First-principles data

We ran PBE+D3(BJ) on a (110)-oriented surface of thortveitite-type As2Mg2O7 (C2/m) (10.2 Å slab) (remark: doubtful: it includes the strain energy of another functional's geometry) and found that its surface energy is 0.73 J/m². We ran PBE on a (11-20)-oriented surface of CuPt-ordered AsGa2Sb (R3m) (8.3 Å slab) (remark: doubtful: it includes the strain energy of another functional's geometry) and found that its surface energy is 0.44 J/m². We ran rigid-ion Morse (force field) on a (010)-oriented surface of Mg3O4Zn (C2/m) (6.0 Å slab) and found that its surface energy is 1.98 J/m². We ran EAM (force field) on a (100)-oriented surface of Ni4Pt (C2/m) (7.2 Å slab) and found that its surface energy is 2.28 J/m². We ran PBE on a (0001)-oriented surface of corundum-type In2O3 (R-3c) (12.3 Å slab) and found that its surface energy is 1.04 J/m². When a (11-20)-oriented surface of AlCoRh (P3m1) (5.4 Å slab) is calculated with revPBE (remark: doubtful: it includes the strain energy of another functional's geometry), the surface energy is 1.72 J/m². We ran r2SCAN on the (100) surface of Ga2Al3Sb5 (C2) (19.4 Å film) (remark: doubtful: it includes the strain energy of another functional's geometry) and found that its surface energy is 0.98 J/m². When a (110)-oriented surface of AlAu2Mn (Fm-3m) (8.9 Å slab) is calculated with PBEsol, the surface energy is 1.22 J/m². We ran PBEsol on a (10-10)-oriented surface of C2HfTi (R-3m) (5.5 Å slab) and found that its surface energy is 4.20 J/m². We ran PET-OMat-S (machine-learned potential) on a (010)-oriented surface of RbTeTl (Pnma) (10.2 Å slab) and found that its surface energy is 0.14 J/m². When a (110)-oriented surface of CoSiV (F-43m) (11.4 Å slab) is calculated with MS2 (remark: doubtful: it includes the strain energy of another functional's geometry), the surface energy is 3.01 J/m². We ran rigid-ion Morse (force field) on a (100)-oriented surface of O6Sr2TiZr (I4/m) (8.4 Å slab) and found that its surface energy is 1.72 J/m².